DFT results

[ωB97M-V//r2SCAN+rVV10 with a CCSD(T) cluster correction] hydroxylated α-cristobalite SiO₂(101) surface with a single-silanol density of 4.9 OH/nm², etch step (*CH2)(*O)2SiF + HF(g) → (*O)2SiF2 + *CH3 (HF breaking the Si-C back bond; CH2 in place of one of the site's O neighbours), periodic surface cell, 1.63 nm² in area (remark: r2SCAN+rVV10 missed its lab check on barriers): Ea from the adsorbed state = 2.57 eV, transition-state energy relative to the separated reactants = 1.95 eV, activation barrier in the reverse direction = 2.53 eV